According to HSE06 on r2SCAN geometries, an H atom (neighbours Ga at 1.63 Å (which has 4 O), In at 1.84 Å (4 O); nearest O at 2.34 and 2.35 Å) at an O vacancy with one H 3.1 Å away (charge 0; as H on metal; the missing O was bonded to 2 In and 2 Ga; the metals nearest to the vacant site are Zn at 2.2 Å, In at 2.2 Å, In at 2.3 Å, In at 2.5 Å and Ga at 3.6 Å) in amorphous oxide with a metal composition of In:Ga:Zn = 3:2:1 (remark: not checked against measurements; a learned potential made the glass; it may ionize in a larger cell; this form is never the stable one in HSE06) has an isotropic ¹H hyperfine coupling of 25.6 MHz, a principal ¹H hyperfine value (smallest in size) of 24.3 MHz, a principal ¹H hyperfine value (middle in size) of 24.9 MHz and a principal ¹H hyperfine value (largest in size) of 27.4 MHz. According to r2SCAN, an H atom (neighbours Ga at 1.63 Å (which has 5 O), Ga at 1.65 Å (4 O); nearest O at 2.40 and 2.43 Å) at an O vacancy holding one H (charge 0; as H on metal; the missing O was bonded to 3 Ga; nearest metals Ga at 1.5 Å, Ga at 2.0 Å, Ga at 3.0 Å, Ga at 3.2 Å and Ga at 3.3 Å) in Ga2O3 in the amorphous state (remark: not checked against measurements; a learned potential made the glass; this form is never the stable one in HSE06) has an isotropic ¹H hyperfine coupling of 2.1 MHz, a principal ¹H hyperfine value (smallest in size) of 1.1 MHz, a principal ¹H hyperfine value (middle in size) of 1.4 MHz and a principal ¹H hyperfine value (largest in size) of 3.7 MHz. According to LAK on r2SCAN geometries, an H atom (neighbours Ga at 1.55 Å (which has 3 O); nearest O at 2.48 and 2.49 Å) at an O vacancy with one H 3.9 Å away (charge 0; as H on metal; the missing O was bonded to 2 Ga and 1 Zn; the metals nearest to the vacant site are Zn at 1.4 Å, Ga at 1.9 Å, Ga at 2.3 Å, Zn at 3.1 Å and Zn at 3.7 Å) in amorphous oxide with a metal composition of In:Ga:Zn = 1:3:2 (remark: not checked against measurements; a learned potential made the glass; this form is never the stable one in HSE06) has an isotropic ¹H hyperfine coupling of 1.2 MHz, a principal ¹H hyperfine value (smallest in size) of 0.3 MHz, a principal ¹H hyperfine value (middle in size) of 0.4 MHz and a principal ¹H hyperfine value (largest in size) of 2.8 MHz. At the HSE06 on r2SCAN geometries level, an H atom (neighbours In at 1.91 Å (which has 4 O), In at 1.96 Å (5 O); nearest O at 2.62 and 2.71 Å) at an O vacancy holding one H (charge 0; as H on metal; the missing O was bonded to 4 In; nearest metals In at 1.8 Å, In at 2.4 Å, In at 2.7 Å, In at 2.7 Å and Zn at 3.4 Å) in a-InZnO (In:Zn = 5:1) (remark: not checked against measurements; a learned potential made the glass; it may ionize in a larger cell; this form is never the stable one in HSE06) shows an isotropic ¹H hyperfine coupling of 55.9 MHz, a principal ¹H hyperfine value (smallest in size) of 53.3 MHz, a principal ¹H hyperfine value (middle in size) of 53.5 MHz and a principal ¹H hyperfine value (largest in size) of 60.9 MHz.